[r²SCAN] AlN (P6_3mc), C substituting for N at a c-type threading screw dislocation (TSD), b = [0001], u = [0001], lowest-energy core of those found, linear defect density 1/(10.0 Å) (remark: not checked against measurements): transition level above the bulk valence band (+2/+1, at the core) = 1.58 eV, transition level above the bulk valence band (+1/-1, at the core) = 2.16 eV, transition level above the bulk valence band (+1/0, in the bulk) = 0.23 eV, transition level above the bulk valence band (0/-1, in the bulk) = 1.21 eV
[LAK on r²SCAN geometries] non-crystalline In-Zn oxide of metal composition In:Zn = 5:1, O atom (bonded to 2 In and 2 Zn; to 1 In and 2 Zn without the defect; 3.66 Å from the defect) at interstitial H (charge -1; as a hydroxyl; nearest metals In at 2.4 Å, Zn at 2.5 Å, In at 2.7 Å, In at 2.9 Å and In at 2.9 Å) (remark: such values missed their lab check; a learned potential made the glass; it may ionize in a larger cell; metals trap two of the electrons, and in HSE06 such forms are almost never as stable as charge +1): quadrupole coupling C_Q of ¹⁷O = 1.84 MHz
[ωB97X-D3(BJ)] gaseous Fe(cod)⁺, quartet, cation of: (1,5-cyclooctadiene)iron: shortest Fe-C distance (center to ligand) = 2.143 Å, longest Fe-C distance (center to ligand) = 2.163 Å
[HSE] a Ga vacancy near the interface of Si3N4 on the polar faces of Al0.25Ga0.75N, 5.8 Å into the Al0.25Ga0.75N from interface 1, the metal face, (0001), of Al0.25Ga0.75N against Si3N4, at a site bonded to 4 N (remark: one site in one model; this method missed its lab check): isotropic N-14 hyperfine coupling of the atom with the most spin (charge state -1) = 18.8 MHz
[r²SCAN molecular dynamics] amorphous InGaZnO4 with no surface termination, one impact of a neutral 15 eV Ar atom, normally incident, aim offset 0.1 Å from the highest In atom, line passing O (at the top) at 1.69 Å and In (1.2 Å below the top) at 0.10 Å, slab 0 K (remark: not checked against measurements; one trajectory, not a mean; a learned potential made the glass): number of the slab's bonds left broken (between the atoms that remain, after relaxing) = 1, number of new bonds in the slab (between the atoms that remain, after relaxing) = 7
[GGA-PBEsol] amorphous SiO2 slab bearing 4.1 OH per square nanometer of surface, band of the O-H stretch of weakly hydrogen-bonded OH bonded to Hf and Si (one mode per cell) at the reacting site before the step (O)2HfCl2* + H2O → (O)2HfCl(OH)* + HCl (earlier: HfCl4 binds at O-H and loses Cl as HCl, then the grafted group loses Cl as HCl to another O-H), slab model with a cell area of 1.5 nm² (remark: not checked against measurements; one small patch, and a learned potential made the glass): infrared intensity (per cell, field normal to the surface) = 42 km/mol
[r²SCAN] non-crystalline In-Zn oxide of metal composition In:Zn = 1:5, In atom (bonded to 5 O; 3.67 Å from the defect) at an O vacancy (charge 0; the missing O was bonded to 2 In and 2 Zn; nearest metals In at 1.2 Å, Zn at 2.0 Å, In at 2.5 Å, Zn at 2.7 Å and Zn at 3.6 Å) (remark: such values missed their lab check, which had only other elements; a learned potential made the glass): quadrupole coupling C_Q of ¹¹⁵In = 331 MHz, field-gradient asymmetry η = 0.66
[RPBE//rev-vdW-DF2] NiSi2(111) surface reaction Si3H8* → SiH3SiHSiH3* + H* (Si-terminated slab, 15.6 at./nm² of preadsorbed Si), periodic surface cell of 1.15 square nanometres: energy of the transition state relative to the gas-phase reactant = 1.07 eV
[r²SCAN] Fd-3m Ge_(1−x)Cd_x with x = 1.56% (6.8×10²⁰ substitutional Cd atoms per cm³), regularly spaced neutral dopants, constrained to the pristine r2SCAN cell, no SO coupling, CBM assigned to the L point (remark: not checked against measurements; the band is ill-defined at some k-points): spectral weight kept by the unfolded band (at the Fermi surface) = 59 %, share of the band on Cd (at the Fermi surface) = 9.0 %, share of the band on the replaced atom before doping (at the Fermi surface) = 1.6 %
[ωB97M-V/SMD//B3LYP-D4] nucleophilic cleavage of the Si–O bond in Si(OH)F2-OH by aqueous F⁻, 3 extra explicit H2O, [etchant] = 1 M, associative pathway (remark: this method missed its lab check; in ωB97M-V/SMD it lies below a neighboring minimum, so is no barrier from that side): Gibbs energy of the second transition state relative to the separated reactants (2 H transfers, 25 °C) = 63.8 kJ/mol, Gibbs energy of the third transition state relative to the separated reactants (Si-O breaks and H transfer, 25 °C) = 64.4 kJ/mol
[r²SCAN] molybdenite (MoS2) (P6_3/mmc), point defect N_S, μ_tot(q = 0) = 1 μB, μ_tot(q = -1) = 0 μB (remark: depends on the cell's size): mass-weighted displacement ΔQ between the charge states (0/-1) = 0.38 amu^½ Å, largest displacement of an atom between the charge states (0/-1) = 0.03 Å
[rev-vdW-DF2] CH3CH2O* on PhEt-covered Mo(110) (1.7 PhEt nm⁻²), 1.75 nm² cell, PhEt: ethylbenzene (remark: this method missed its lab check on clean surfaces; the search may have missed a lower arrangement of the layer; the clean surface's cell may differ in width): change in adsorption energy from the clean surface (positive if weaker) = 0.19 eV
[HSE] GaN, Li_Ga-Ge_Ga complex, charge +1, spin 1, about C1 symmetry, nucleus: Ga with 4 N at 1.93 to 1.95 Å, 1.95 Å from the atom with the most spin: quadrupole coupling eQVzz/h of ⁶⁹Ga = 14.8 MHz, field-gradient asymmetry η = 0.22, net spin on the atom (in its Voronoi cell) = -0.005 electrons, net s spin on the atom (in its PAW sphere) = -0.006 electrons, net p spin on the atom (in its PAW sphere) = -0.009 electrons, net d spin on the atom (in its PAW sphere) = 0.009 electrons
[r²SCAN] ZnSe (F-43m), In on Zn's site at the Zn core of the 30° Shockley partial, Burgers vector 1/6⟨112⟩, line along ⟨110⟩, glide plane (111), core structure: glide set, unreconstructed, one defect per 16.0 Å of line (remark: this method missed its lab check in Si; includes the potential of a charged line, which depends on the cell): binding energy to the dislocation (positive if they attract, charge +1) = -0.26 eV
[r²SCAN (VASP)] Au (Fm-3m), Be substituting for Au at an intrinsic stacking fault (ISF) on (111): Bader charge of Be (on the site nearest the fault plane) = 1.5 e, shortest Be-Au distance (on the site nearest the fault plane) = 2.386 Å, displacement of Be off its site (on the site nearest the fault plane) = 0.78 Å, Bader charge of Be (far from the fault) = 1.5 e, shortest Be-Au distance (far from the fault) = 2.413 Å, displacement of Be off its site (far from the fault) = 0.75 Å
[r²SCAN] diffusion of Cl along the fcc Cu Σ5 (210)[001] symmetric tilt GB (remark: this method missed its lab check): activation energy including any defect formation (along [001]) = 1.00 eV, activation energy including any defect formation (along [1-20]) = 1.34 eV